First-principles data

Task: estimate the HSE06 hybrid DFT result for tetragonal YC2 (I4/mmm) (+2% uniaxial strain along [110]).
Answer: electronic density of states near the Fermi level (within about 0.2 eV) 0.225 states/eV per atom, average vF 10.46 10⁵ m/s, total energy per atom referenced to zero strain 3.259 meV per atom and axial stress under uniaxial loading (tensile positive) 3.625 GPa

Q: What does MS-PBEl give for ZrScN (P-6m2) (+1.5% (11-20) biaxial strain)?
A: The electronic density of states near the Fermi level (within about 0.2 eV) is 0.384 states/eV per atom, the total energy per atom referenced to zero strain is 5.324 meV per atom and the average in-plane stress (tensile positive) is 3.804 GPa.

Q: What does HSE12 give for CdAg3 (Pm-3m) (lattice parameters set to Ag3In values) (remark: doubtful: the k-mesh, or the interpolation on it, may be too coarse)?
A: The electronic density of states near the Fermi level (within about 0.2 eV) is 0.269 states/eV per atom and the average vF is 13.16 10⁵ m/s.

Task: estimate the r2SCAN meta-GGA result for TaVMoRu (P4mm) (+1.5% biaxial strain in the (100) plane, other dimensions held).
Answer: electronic density of states near the Fermi level (within about 0.2 eV) 0.387 states/eV per atom, average vF 3.809 10⁵ m/s, total energy per atom referenced to zero strain 12.46 meV per atom and average in-plane stress (tensile positive) 8.490 GPa

Task: estimate the DFT-LDA result for Al3PtY3Si2 (P-62m).
Answer: electronic density of states near the Fermi level (within about 0.2 eV) 0.407 states/eV per atom

Q: What does BEEF-vdW give for AgPdO2 (Pmmm) (+1% (001) biaxial strain)?
A: The electronic density of states near the Fermi level (within about 0.2 eV) is 0.470 states/eV per atom, the average vF is 3.048 10⁵ m/s, the total energy per atom referenced to zero strain is 1.013 meV per atom and the average in-plane stress (tensile positive) is 1.303 GPa.

Q: What does r2SCAN meta-GGA give for RhCuAl6 (P4/mmm)?
A: The electronic density of states near the Fermi level (within about 0.2 eV) is 0.381 states/eV per atom.

Q: What does HSE06 hybrid DFT give for Zn2PdLaSi (Imm2)?
A: The electronic density of states near the Fermi level (within about 0.2 eV) is 0.373 states/eV per atom.

Q: What does DFT (PBEsol) give for Si5C (I-4m2) (ε_biax = +2.25% in the (001) plane, all other strains zero)?
A: The electronic density of states near the Fermi level (within about 0.2 eV) is 0.053 states/eV per atom, the total energy per atom referenced to zero strain is 12.65 meV per atom and the average in-plane stress (tensile positive) is 5.343 GPa.

Measurements on unstrained Pt (Fm-3m) find a plasma energy of 6.6 eV (300 K, infrared Drude fit) and a plasma energy of 5.1 eV. Measurements on unstrained Pt (fcc, Fm-3m) find a plasma energy of 5.15 eV (optical).
Q: What does LDA (VWN) give for face-centered cubic Pt (ε_biax = +2.25% in the (111) plane, all other strains zero)?
A: The electronic density of states near the Fermi level (within about 0.2 eV) is 1.932 states/eV per atom, the average vF is 3.981 10⁵ m/s, the direction-averaged Drude plasma frequency is 8.402 eV, the Drude ħω_p (ab-plane component) is 8.271 eV, the Drude plasma energy ħω_p along the c axis is 8.657 eV and the directionally averaged resistivity–mean free path product is 3.654 10⁻¹⁶ Ω m².

Task: estimate the DFT (PBEsol) result for Ti2CSi MAX phase (+0.5% (0001) biaxial strain) (remark: doubtful).
Answer: electronic density of states near the Fermi level (within about 0.2 eV) 0.374 states/eV per atom

Q: What does r2SCAN meta-GGA give for Ga2PN (P4/mmm) (ε_biax = +2.4% in the (001) plane, all other strains zero)?
A: The electronic density of states near the Fermi level (within about 0.2 eV) is 0.452 states/eV per atom, the average vF is 4.959 10⁵ m/s, the total energy per atom referenced to zero strain is 14.49 meV per atom and the average in-plane stress (tensile positive) is 6.653 GPa.

Task: estimate the HSE06 hybrid DFT result for ZrCaSb2 (R3m).
Answer: electronic density of states near the Fermi level (within about 0.2 eV) 0.222 states/eV per atom and average vF 5.590 10⁵ m/s

Q: What does r2SCAN meta-GGA give for AuSrSi (I-4m2)?
A: The electronic density of states near the Fermi level (within about 0.2 eV) is 0.542 states/eV per atom, the direction-averaged Drude plasma frequency is 2.995 eV, the Drude ħω_p (ab-plane component) is 2.827 eV, the Drude plasma energy ħω_p along the c axis is 3.304 eV, the directionally averaged resistivity–mean free path product is 24.19 10⁻¹⁶ Ω m² and the bulk resistivity × MFP, basal plane is 23.82 10⁻¹⁶ Ω m².

Q: What does DFT (PBEsol) give for CrY2N (R-3m) (+1.5% (0001) biaxial strain)?
A: The electronic density of states near the Fermi level (within about 0.2 eV) is 0.720 states/eV per atom, the average vF is 2.725 10⁵ m/s, the spin polarization ratio near the Fermi energy is 18.33 %, the maximum local spin moment is 3.597 μ_B, the total energy per atom referenced to zero strain is 4.373 meV per atom and the average in-plane stress (tensile positive) is 2.564 GPa.

Task: estimate the HSE06 hybrid DFT result for Pt2Sc (I4/mmm).
Answer: electronic density of states near the Fermi level (within about 0.2 eV) 0.491 states/eV per atom and average vF 4.622 10⁵ m/s

Q: What does r2SCAN meta-GGA give for AuZn4 (I4/mmm)?
A: The electronic density of states near the Fermi level (within about 0.2 eV) is 0.231 states/eV per atom.

Q: What does TM give for 4H hexagonal Ag (+2.4% uniaxial deformation along [11-20], cell otherwise fixed)?
A: The electronic density of states near the Fermi level (within about 0.2 eV) is 0.280 states/eV per atom, the average vF is 13.30 10⁵ m/s, the total energy per atom referenced to zero strain is 4.808 meV per atom and the axial stress under uniaxial loading (tensile positive) is 3.820 GPa.

Task: estimate the HSE06 hybrid DFT result for CuLuNO (P4/mmm).
Answer: electronic density of states near the Fermi level (within about 0.2 eV) 0.228 states/eV per atom and average vF 5.716 10⁵ m/s

Task: estimate the HSE06 hybrid DFT result for D022 Al3Ta (I4/mmm) (sheared by +0.75% between the [100] and [001] axes).
Answer: electronic density of states near the Fermi level (within about 0.2 eV) 0.108 states/eV per atom, total energy per atom referenced to zero strain 0.317 meV per atom and shear stress component 0.865 GPa

Task: estimate the r2SCAN-L result for Ga3AgSr (I4mm).
Answer: electronic density of states near the Fermi level (within about 0.2 eV) 0.342 states/eV per atom

Q: What does HSE06 hybrid DFT give for Cu7Rh (Fm-3m)?
A: The electronic density of states near the Fermi level (within about 0.2 eV) is 0.309 states/eV per atom.

Q: What does r2SCAN+rVV10 give for V2Nb2CN3 (Pm)?
A: The electronic density of states near the Fermi level (within about 0.2 eV) is 0.492 states/eV per atom.

Q: What does HISS give for Al2Pd4YLu (P-6m2)?
A: The electronic density of states near the Fermi level (within about 0.2 eV) is 0.456 states/eV per atom.

Q: What does rVV10 give for ordered GeS0.5Se1.5 (Pm)?
A: The electronic density of states near the Fermi level (within about 0.2 eV) is 0.352 states/eV per atom, the Voigt–Reuss–Hill shear modulus is 15.66 GPa, the Hill-averaged Young's modulus is 41.15 GPa and the polycrystalline Poisson's ratio ν (Hill average) is 0.314.

Task: estimate the HSE06 hybrid DFT result for RhRuMnHf (F-43m).
Answer: electronic density of states near the Fermi level (within about 0.2 eV) 0.474 states/eV per atom, spin polarization ratio near the Fermi energy 39.84 % and maximum local spin moment 4.274 μ_B

Q: What does r2SCAN+rVV10 give for Pb2SSe2Te (P3m1)?
A: The electronic density of states near the Fermi level (within about 0.2 eV) is 0.175 states/eV per atom.

Task: estimate the DFT-LDA result for AlGa2IrSc3Ge2 (Amm2).
Answer: electronic density of states near the Fermi level (within about 0.2 eV) 0.295 states/eV per atom

Q: What does MS-B86bl give for Ni5Cr (P4/mmm)?
A: The electronic density of states near the Fermi level (within about 0.2 eV) is 1.131 states/eV per atom, the spin polarization ratio near the Fermi energy is -40.87 % and the maximum local spin moment is 0.790 μ_B.

Q: What does TM give for Zr4Lu (I4/m)?
A: The electronic density of states near the Fermi level (within about 0.2 eV) is 1.501 states/eV per atom.

Q: What does r2SCAN meta-GGA give for TaYSb (P4/nmm) (lattice parameters set to YHfSb values)?
A: The electronic density of states near the Fermi level (within about 0.2 eV) is 0.615 states/eV per atom, the direction-averaged Drude plasma frequency is 3.428 eV, the Drude ħω_p (ab-plane component) is 3.776 eV, the Drude plasma energy ħω_p along the c axis is 2.598 eV, the directionally averaged resistivity–mean free path product is 20.07 10⁻¹⁶ Ω m² and the bulk resistivity × MFP, basal plane is 16.66 10⁻¹⁶ Ω m².

Q: What does DFT (PBEsol) give for ScCaGe2 (Amm2) (lattice parameters set to YScGe2 values)?
A: The electronic density of states near the Fermi level (within about 0.2 eV) is 0.608 states/eV per atom, the average vF is 3.597 10⁵ m/s, the direction-averaged Drude plasma frequency is 3.437 eV and the directionally averaged resistivity–mean free path product is 16.89 10⁻¹⁶ Ω m².